According to harmonic transition-state theory on rev-vdW-DF2, the reaction Sc(MeCp)2* → Sc(cyclo[C(CH2)CHCHCHCH])(MeCp)* + H* on Sc/Si-terminated ScSi(010) (axes c < a < b) (remark: this method missed its lab check on barriers; the barrier may be too low, as DFT didn't follow the whole path) has a log10 of the reverse rate coefficient in s⁻¹ per surface site at 300 °C, for unit coverages of the reacting species of 3.1. According to PBEsol on HSE06 geometries, interstitial Mo in α-Al2O3 [R-3c] (charge +2, spin 1, about S6 symmetry, nucleus: Mo with 6 O at 2.07 Å and 2 Al at 2.30 Å, part of the defect and with the most spin) (remark: transition-metal guests' couplings missed their lab check; the orbital term is left out, and may be large) has an isotropic hyperfine coupling constant a_iso of ⁹⁵Mo of 72.7 MHz and an anisotropic ⁹⁵Mo hyperfine constant b (A∥ = a + 2b) of 11.7 MHz. According to r²SCAN+rVV10, the etch step (*As)2(*AsBr)GaBr → the surface without it + GaBr(g) (GaBr leaving; once the site has reacted with 1 Br2) on clean (110) facet of GaAs (periodic slab with a lateral area of 1.35 nm²) (remark: a structure isn't fully relaxed; it's only for a move to another site; the saddle may be that of another motion; so low a frequency is only rough) has a transition-state imaginary frequency ν‡ (lower limit) of 109 1/cm. According to r²SCAN on r²SCAN+rVV10 geometries, a surface Ge atom (bonded to 3 Si, and to Pt of the adsorbate; 0.6 Å below the adsorbate-free surface's top heavy atom) beside reacted Pt(MeCp)Me3 (split into C8H13Pt (on Ge and Si) and CH3 (on Si)) on bare Si₀.₅Ge₀.₅(100) in the p(2×2) buckled-dimer reconstruction (adsorbate coverage of 0.82 per nm²) (remark: one random arrangement of the alloy; other products may be lower) has a Bader atomic charge q(Ge) in the electronic ground state of -0.02 e and a Bader charge of Ge with the core hole (hole charge included) of -0.55 e. At the RPBE//rev-vdW-DF2 level, loss of one H atom from adsorbed SiHBr₂ to the surface, forming SiBr₂* and H*, on Si-terminated Mo₅Si₃(110) (remark: not checked against measurements) shows a reaction energy for separately adsorbed reactants and products of -0.12 eV. At the LAK on r²SCAN geometries level, an O atom (bonded to 2 In and 2 Zn; 3.05 Å from the defect) at an O vacancy (charge 0; the missing O was bonded to 2 In and 2 Zn; nearest metals Zn at 1.7 Å, In at 1.9 Å, In at 2.3 Å, Zn at 2.3 Å and Zn at 2.9 Å) in amorphous In-Zn oxide (In:Zn = 1:5) (remark: such values missed their lab check; a learned potential made the glass; it may ionize in a larger cell) shows a nuclear quadrupole coupling constant C_Q of ¹⁷O of 2.93 MHz. At the r²SCAN on HSE06 geometries level, a Li–Li defect pair (LiZn–LiZn) in InGaZnO₄ (IGZO) [#10] (Ga and Zn ordered in rows, charge -1, spin 1/2, about Cs symmetry, nucleus: Ga with 5 O at 1.88 to 2.12 Å, 1.89 Å from the atom with the most spin) shows a nuclear quadrupole coupling constant (NQCC) of gallium-69 of -5.60 MHz and a spin density integrated over the atom's Voronoi cell of -0.011 electrons. According to HSE06-D3(BJ)//r²SCAN+rVV10, the etch step Br2(g) → Br (on a further H) + Br (on a further Si), with the surface's Si-Si and Si-H parted, which frees HBr, with the surface's Si-H formed (the first reaction of Br2 near the Si-Si back bond of (*Si)2SiBr2; once the site has reacted with 1 HBr) on mono-H-terminated Si(111), one H per top-layer Si (lateral cell area of 1.15 nm²) (remark: not checked against measurements) has an E_ads before reaction (negative = bound) of -0.46 eV and a reaction energy from the separated reactants to the product of -0.18 eV. At the HSE06 on r²SCAN geometries level, a Ga atom (bonded to 4 O; 3.83 Å from the defect) at interstitial H (charge -1; as a hydroxyl; nearest metals Ga at 2.3 Å, Ga at 2.5 Å, Ga at 2.5 Å, Ga at 2.9 Å and In at 3.3 Å) in amorphous phase of In-Ga-Zn-O with 1:4:1 cation stoichiometry (remark: such values missed their lab check; a learned potential made the glass; metals trap two of the electrons, and in HSE06 such forms are almost never as stable as charge +1; includes a lasting rearrangement of the glass) shows a quadrupole interaction constant C_Q of the ⁷¹Ga nucleus of 6.8 MHz. According to RPBE//rev-vdW-DF2, CH₃CH₂C* dissociation to CH₃CHC* + H* at the (100) surface of rhodium (remark: not checked against measurements) has a reaction energy for separately adsorbed reactants and products of 0.20 eV. According to DD-PBE0, a single F-for-O substitution in an amorphous oxide with cation composition In:Ga:Zn = 2:3:1 (nearest neighbors of the original O atom: Ga (1.91 Å), Zn (1.95 Å), Zn (1.98 Å), In (2.20 Å), E_F = E_C, vs. ½F₂ and ½O₂) (remark: a learned potential made the glass; not checked against measurements; one site in one model; a lower form of another sort isn't counted) has a formation energy in charge state +1 of -0.01 eV. At the HSE level, substitutional Zr on an Al site near the amorphous ZrO₂/amorphous Al₂O₃ interface (1.0 Å into the amorphous Al2O3 from interface 1, at a site bonded to 5 O, Fermi level at the VBM of amorphous ZrO2, against hcp Zr and fcc Al) (remark: one site in one model; a hybrid's energy for a metal is a doubtful reference; not checked against measurements) shows a defect formation energy in charge state +1 of -4.32 eV and a defect formation energy in charge state 0 of 0.49 eV. According to HSE, a Ca–Ge defect pair (CaGa–GeGa) in wurtzite gallium nitride (charge +1, spin 1/2, about C1 symmetry, nucleus: Ge with 4 N at 1.83 to 1.89 Å, part of the defect, 4.92 Å from the atom with the most spin) (remark: the isotropic part lacks core polarization) has a principal HFCC A(⁷³Ge), smallest in magnitude of 0.07 MHz, a germanium-73 hyperfine tensor eigenvalue with the middle absolute value of 0.13 MHz and a principal ⁷³Ge HFCC of greatest magnitude of 0.14 MHz. According to HSE06-D3(BJ)//r²SCAN+rVV10 with a ωB97M-V cluster correction, the reaction CH3(g) + H* → CH4(g) (abstraction by a radical) at a surface Ge atom on H-covered Ge(111) (1.25 nm² slab cell) (remark: r2SCAN+rVV10 missed its lab check on barriers; its electronic state is in doubt; no saddle was found) has an overall reaction barrier, maximum energy rise from any state to a subsequent state, including product desorption of 0.11 eV. According to RPBE//rev-vdW-DF2, SiH₃N(CH₃)₂(ads) → N(CH₃)₂(ads) + SiH₃(ads) on Si-terminated MoSi₂(112) (tetragonal phase) precovered with 2.4×10¹⁴ (CH₃)₃CN per cm² (simulation cell of 1.65 nm² in the surface plane) (remark: DFT didn't follow the whole path; it binds differently on the clean surface; the clean surface's cell may differ in width) has a transition-state energy relative to that on the clean surface, both referenced to the gas phase of 2.28 eV. At the r²SCAN level, vacancy-compensated Sc-doped Pca2₁ HfO₂, Sc on 12.5% of cation sites and vacancies on 3.12% of O sites ((111)-oriented film at +2% biaxial strain, single Hf₂₈Sc₄O₆₂ special quasirandom structure, lowest unconstrained polarization-switching path found for 32 formula units) (remark: not checked against measurements; the path passes a structure below both polar states) shows a switching barrier E_b of 6.0 meV per formula unit.